{"formula": "tetragonal HfSiO4", "sg": "I4_1/amd, #141", "case": "antisite Si on the Hf sublattice (SiHf), charge 0, atom: O with 2 Si at 1.65 to 1.77 Å and 1 Hf at 2.16 Å, 1.8 Å from the defect", "xc": "HSE06 ΔSCF on r²SCAN geometries", "remark": "such values missed their lab check", "EB(O 1s) − EB(O 1s, perfect crystal) [eV]": 1.25}
{"formula": "α-cristobalite SiO2(101) with 2.4 OSiMe3 and 2.4 OH per nm²", "case": "O atom (in O4Ru; bonded to Ru, and to Si of the surface) of reacted RuO4 (turned into CH3O4Ru (with CH3 from the slab, on Si)), coverage 0.61 per nm²", "xc": "HSE06 ΔSCF on r²SCAN+rVV10 geometries", "remark": "not checked against measurements; one of several forms of this termination; other products may be lower", "EB(O 1s) − EB(O 1s, O bonded to Ru in RuO4 gas) [eV]": -2.92}
{"formula": "low-density amorphous InGaZnO4 (5.24 g/cm³)", "case": "O atom (neighbours Zn at 1.94 Å (which has 4 O), Zn at 2.05 Å (4 O), In at 2.11 Å (4 O), In at 2.41 Å (6 O)), undefected host, quenched structure no. 4", "xc": "HSE06 ΔSCF on r²SCAN geometries", "remark": "not checked against measurements; a learned potential made the glass", "O 1s chemical shift in binding energy, referenced to the average of all O sites in the defect-free film [eV]": 0.12}
{"formula": "amorphous Al2O3 with 7.2 OH groups/nm²", "case": "O atom (bonded to C, and to Al of the surface) of intact adsorbed hexafluoroacetylacetone (enol), at a coverage of 0.90/nm²", "xc": "PBEsol ΔSCF on r²SCAN+rVV10 geometries", "remark": "not checked against measurements; one small patch, and a learned potential made the glass; the surface is metastable, as it has a lower form", "core-level O 1s binding-energy shift (relative to O bonded to C in gaseous Hhfac) [eV]": -1.29}
{"formula": "orthorhombic Hf0.5Zr0.5O2(100) on amorphous Al2O3", "case": "O atom (bonded to 3 Al at 1.75 to 1.97 Å; 2.4 Å from the defect's centre; 2.4 Å into the amorphous Al2O3 from the interface) at interstitial H (charge -1; 2.3 Å into the amorphous Al2O3 from the interface) in a stack", "xc": "PBEsol ΔSCF on HSE06 geometries", "remark": "atoms' shifts narrowly missed their lab check; one small model of the interface; the alloy is an ordered stand-in; includes a wider rearrangement of the stack; atoms move off their sites", "O 1s BE shift vs. the same atom without the defect [eV]": -0.84, "O 1s core-level shift in the initial-state approximation, with respect to the same atom in the absence of the defect [eV]": -0.88, "final-state contribution to the O 1s core-level shift relative to the same atom without the defect [eV]": 0.04}
{"formula": "wurtzite ZnO", "case": "vacancy–Ag complex (VO–AgZn), charge +1, atom: O with 3 Zn at 1.93 to 1.94 Å and 1 Ag at 2.28 Å, 2.3 Å from the defect", "xc": "r²SCAN ΔSCF", "remark": "such values missed their lab check", "EB(O 1s) − EB(O 1s, perfect crystal) [eV]": -0.27, "initial-state term of ΔEB(O 1s) (defective minus perfect crystal) [eV]": -0.05, "core-hole screening component of the oxygen 1s XPS chemical shift vs. the defect-free crystal [eV]": -0.22}
{"formula": "Hf0.5Zr0.5O2/SiO2 (IL)/Si(001)", "case": "O atom (bonded to 2 Si at 1.65 to 1.66 Å with an angle of 145°; 1.7 Å from the defect's centre; 0.1 Å into the Si from the Si/SiO2 interface at the channel's upper face) at a Si dangling bond (backed by two Si and one O) (charge 0; spin moment 1 μB; 0.6 Å into the Si from the Si/SiO2 interface at the channel's upper face) in a stack", "xc": "r²SCAN ΔSCF on HSE06 geometries", "remark": "atoms' shifts narrowly missed their lab check; one small model of the interface; the mean of any spin-split line", "O 1s BE shift vs. the same atom without the defect [eV]": -0.12}
{"formula": "Cu(111) (clean surface)", "case": "O atom (bonded to 3 Cu of the surface) of the adsorbed product of the step RuO4 → RuO3* + O*, at a coverage of 1.14/nm²", "xc": "RPBE ΔSCF on r²SCAN+rVV10 geometries", "remark": "not checked against measurements; the product may have lower forms", "chemical shift of the oxygen 1s binding energy relative to oxygen bonded to ruthenium in RuO4 vapour, corrected by adding the work function of the adsorbate-free surface [eV]": -5.72}